Calculated properties

r2SCAN+SOC run on V2CSi (Pmn2_1, orthorhombic) finished: E_form = -0.38 eV/atom